Simulation summary

crystal, symmetry, measured, method, formation energy [eV per atom]
Zn₃WN₄, Pmn2₁, -, r2SCAN+rVV10, -0.45
Co₆(P₃O₁₀)(P₂O₇)₂, P2₁/m, -, r2SCAN+U, -2.12
MgCd₄S₅, I4̄, -, r2SCAN+rVV10, -0.95
Sc₂BiO, P4/nmm, -, r2SCAN+rVV10, -2.05
Li₂HgSnTe₄, I4̄2m, -, r2SCAN+rVV10, -0.55
MgZn3O4, R3m, -, DFT-r2SCAN, -1.94
ScIn2Cl5, Pnma, -, r2SCAN+rVV10, -1.75
Zr₂Ni₂In, P4/mbm, -, DFT-r2SCAN, -0.55
VCoAs, Pnma, -, DFT-PBEsol, -0.49
MgCu₂, Fd3̄m, "formation enthalpy -35.1 kJ/mol, or -0.121 eV/atom (cubic, 298 K)", DFT-r2SCAN, -0.13
MoRuBe, Ima2, -, r2SCAN+rVV10, -0.23
TiGeO₄, Cmmm, -, DFT-r2SCAN, -2.56
Fe7Rh, Im-3m, -, DFT-r2SCAN, -0.07
YMgAg, P6̄2m, -, DFT-r2SCAN, -0.28
AlSe₄Cl₄, Pca2₁, -, DFT-HSE06, -0.83
Ti₂ON₂, P1, -, r2SCAN+rVV10, -2.20
Ti₃GeN, Cmcm, -, DFT-r2SCAN, -1.27
Ti₂Sn₃O₁₀, P4̄2₁m, -, DFT-r2SCAN, -2.43
YIr₃P, P4/nmm, -, DFT-r2SCAN, -0.86
K₅Bi₂As₂, C2/m, -, r2SCAN+rVV10, -0.52
CaSn2O3, Pnma, -, r2SCAN+rVV10, -2.04
Ba2(CN2)F2, P-3m1, -, DFT-r2SCAN, -2.32
CrGeO₄, C2/m, -, r2SCAN+U, -1.97
Rb2OsO2F4, I4/mmm, -, rev-vdW-DF2, -2.14